| Compound | Space group | Case | Theory | Remark | Result |
|---|---|---|---|---|---|
| 3C-SiC | F-43m | O on C's site, charge +2, no free-carrier scattering | PBEsol (partly with r2SCAN force constants) + T-matrix and Boltzmann transport | the same calculation in r2SCAN missed its lab check on dopants that give free carriers; the defect's scattering is probably a little low; may not be converged in the phonon mesh | critical defect density n$_{c}$ for a 10% loss of lattice thermal conductivity (LTC) at 300 K 9e+18 cm^-3; critical defect density n$_{c}$ for a 50% loss of lattice thermal conductivity (LTC) at 300 K 1.7e+20 cm^-3 |
| RhAl | Pm$\bar{3}$m | nitrogen trapped by the rhodium vacancy, N coordinated by 4 Al and 1 Rh, vacancy formation energy included, N from NH$_{3}$ releasing H$_{2}$, removed Rh referenced to elemental Rh | r²SCAN | not checked against measurements | heat of solution without zero-point correction 3.52 eV; ZPE-corrected solution energy 3.10 eV |
| the reaction SiH* → H* + Si* on Cu(111) | - | - | rev-vdW-DF2 | not checked against measurements | reaction energy with each species adsorbed separately 0.19 eV |
| bare molybdenum(110) | - | reaction Ru(tmm)(CO)3 → C7H5O3Ru* + H* (by C-H scission; Ru(tmm)(CO)3 = tricarbonyl(trimethylenemethane)ruthenium) at a full inhibitor layer of 3-hexyne (bound by hexyne → C6H9* + ½ H2; 3.3 per nm²), lateral cell area: 1.54 nm² | rev-vdW-DF2//r2SCAN+rVV10 | not checked against measurements | transition-state energy relative to the separated reactants 2.11 eV; energy barrier with respect to the adsorbed state 2.53 eV; increase in TS energy caused by the inhibitor, relative to the uninhibited surface, each at its best site 6.71 eV; reaction energy from the separated reactants to the adsorbed products 0.74 eV |